RPBE on rescaled PBEsol geometries run on Co in Fm3̄m, #225, H adatom on the (111) surface, unreconstructed stepped (332) surface, 11.3 Å wide terraces, close-packed B steps with triangular microfacets, H adsorbed in fcc hollows at the terrace center every 7.3 Å parallel to the step, each bound to 3 terrace Co finished: magnetic moment of H = 0.0 μB